Computed values

According to r²SCAN+rVV10, C5H13N3O5 (P2_1) has a mean Bader charge (C) of 0.48 e, a mean Bader charge (H) of 0.26 e, a mean Bader charge (O) of -0.86 e and a mean Bader charge (N) of -0.49 e. According to r²SCAN+U, K3Sr2MoO6 (C2/m) has a mean Bader charge (K) of 0.81 e, a mean Bader charge (Sr) of 1.56 e, a mean Bader charge (Mo) of 2.58 e and a mean Bader charge (O) of -1.36 e. At the r²SCAN level, MoCr5Si2 (P-4m2) shows a mean Bader charge (Mo) of -0.07 e, a mean Bader charge (Cr) of 0.36 e and a mean Bader charge (Si) of -0.87 e. According to r²SCAN, ScCo2NiB (P4/mmm) has a mean Bader charge (Sc) of 1.60 e, a mean Bader charge (Co) of -0.29 e, a mean Bader charge (Ni) of -0.43 e and a mean Bader charge (B) of -0.58 e. At the r²SCAN level, Sr5Ca2Sn3N2 (Cmmm) shows a mean Bader charge (Sr) of 1.31 e, a mean Bader charge (Ca) of 1.37 e, a mean Bader charge (Sn) of -1.74 e and a mean Bader charge (N) of -2.04 e. At the r²SCAN level, CrSbSe (P2_1/c) shows a mean Bader charge (Cr) of 0.99 e, a mean Bader charge (Sb) of -0.15 e and a mean Bader charge (Se) of -0.84 e. According to r²SCAN, V3NiRu2 (Cmmm) has a mean Bader charge (V) of 1.05 e, a mean Bader charge (Ni) of -0.91 e and a mean Bader charge (Ru) of -1.12 e. According to r²SCAN+rVV10, TaPt2Se3 (P2_1/m) has a mean Bader charge (Pt) of -0.33 e, a mean Bader charge (Ta) of 1.78 e and a mean Bader charge (Se) of -0.37 e. According to r²SCAN, Ru2Be3 (P4/mbm) has a mean Bader charge (Ru) of -2.27 e and a mean Bader charge (Be) of 1.52 e. At the r²SCAN level, CrIrP (Pnma) shows a mean Bader charge (Cr) of 1.02 e, a mean Bader charge (Ir) of -0.66 e and a mean Bader charge (P) of -0.36 e. At the r²SCAN+rVV10 level, HgIn2ThBr6 (P1) shows a mean Bader charge (Hg) of 0.00 e, a mean Bader charge (In) of 0.71 e, a mean Bader charge (Th) of 2.45 e and a mean Bader charge (Br) of -0.64 e. According to r²SCAN, SrAu4Zn2 (I4/mmm) has a mean Bader charge (Sr) of 1.44 e, a mean Bader charge (Au) of -0.60 e and a mean Bader charge (Zn) of 0.48 e. According to r²SCAN, CuSnSbS4 (Imma) has a mean Bader charge (Cu) of 0.62 e, a mean Bader charge (Sn) of 1.58 e, a mean Bader charge (Sb) of 1.29 e and a mean Bader charge (S) of -0.87 e. According to r²SCAN, SrCa2Pd (Cmcm) has a mean Bader charge (Sr) of 1.05 e, a mean Bader charge (Ca) of 0.82 e and a mean Bader charge (Pd) of -2.69 e. According to r²SCAN, Pd9PtCu2 (P4/mmm) has a mean Bader charge (Pd) of -0.04 e, a mean Bader charge (Pt) of -0.21 e and a mean Bader charge (Cu) of 0.31 e. According to r²SCAN+rVV10, Ba2HfTe4 (P2_1/m) has a mean Bader charge (Ba) of 1.44 e, a mean Bader charge (Hf) of 1.71 e and a mean Bader charge (Te) of -1.15 e. According to r²SCAN, CuZn2AlS4 (I-42m) has a mean Bader charge (Cu) of 0.53 e, a mean Bader charge (Zn) of 0.96 e, a mean Bader charge (Al) of 2.34 e and a mean Bader charge (S) of -1.20 e. At the r²SCAN+rVV10 level, AgAlI4 (I-4) shows a mean Bader charge (Ag) of 0.33 e, a mean Bader charge (Al) of 2.18 e and a mean Bader charge (I) of -0.63 e. At the r²SCAN level, Ca8CuAg2 (Cm) shows a mean Bader charge (Ca) of 1.03 e, a mean Bader charge (Cu) of -2.73 e and a mean Bader charge (Ag) of -2.75 e. According to r²SCAN, Mg3Ag3Al2 (Immm) has a mean Bader charge (Mg) of 1.56 e, a mean Bader charge (Ag) of -1.52 e and a mean Bader charge (Al) of -0.06 e. At the r²SCAN level, Ta2FePtSn2 (I-42d) shows a mean Bader charge (Ta) of 1.27 e, a mean Bader charge (Fe) of -0.93 e, a mean Bader charge (Pt) of -1.87 e and a mean Bader charge (Sn) of 0.13 e. According to r²SCAN+U, Ba2NiIr3O12 (C2/m) has a mean Bader charge (Ba) of 1.70 e, a mean Bader charge (Ni) of 1.55 e, a mean Bader charge (Ir) of 2.18 e and a mean Bader charge (O) of -0.96 e. At the r²SCAN level, Sr2Rh5Si4 (Fmmm) shows a mean Bader charge (Sr) of 1.42 e, a mean Bader charge (Rh) of -1.03 e and a mean Bader charge (Si) of 0.57 e. According to r²SCAN, Ta2Cr3Ge (R-3m) has a mean Bader charge (Ta) of 0.69 e, a mean Bader charge (Cr) of -0.10 e and a mean Bader charge (Ge) of -1.07 e. At the r²SCAN level, Sc3P2S (Immm) shows a mean Bader charge (Sc) of 1.70 e, a mean Bader charge (P) of -1.81 e and a mean Bader charge (S) of -1.48 e. According to r²SCAN, Th2AuSi3 (P-6m2) has a mean Bader charge (Th) of 1.76 e, a mean Bader charge (Au) of -1.63 e and a mean Bader charge (Si) of -0.63 e. At the r²SCAN level, Ca5CuZn4 (P4/mmm) shows a mean Bader charge (Ca) of 1.29 e, a mean Bader charge (Cu) of -1.34 e and a mean Bader charge (Zn) of -1.27 e. At the r²SCAN+rVV10 level, Ag4ZrSe4 (I-42m) shows a mean Bader charge (Ag) of 0.28 e, a mean Bader charge (Zr) of 1.84 e and a mean Bader charge (Se) of -0.74 e. At the r²SCAN level, Nb6RhPd (Pm-3) shows a mean Bader charge (Nb) of 0.57 e, a mean Bader charge (Rh) of -1.79 e and a mean Bader charge (Pd) of -1.62 e. At the r²SCAN+rVV10 level, C12H10MnN4O10 (C2/c) shows a mean Bader charge (Mn) of 1.57 e, a mean Bader charge (C) of 0.98 e, a mean Bader charge (O) of -1.27 e, a mean Bader charge (N) of -1.31 e and a mean Bader charge (H) of 0.46 e. At the r²SCAN level, Pt6In5B2 (P-62m) shows a mean Bader charge (Pt) of -0.80 e, a mean Bader charge (In) of 0.81 e and a mean Bader charge (B) of 0.36 e. At the r²SCAN+rVV10 level, TaIBr3 (Immm) shows a mean Bader charge (Ta) of 1.88 e, a mean Bader charge (I) of -0.41 e and a mean Bader charge (Br) of -0.49 e.